mercury indium selenide Hg2InSe [C2/m, no. 12], (110) surface, film thickness 7.8 Å
functional: PBEsol+D3(BJ)
remark: doubtful: it includes the strain energy of another functional's geometry
surface energy σ: 0.59 J/m²

Pb3SSe2 [C2/c, no. 15], Cl_S defect, 1 of 6 replaced
functional: DFT (PBEsol)
calculated energy gap between occupied and unoccupied states: 0.000 eV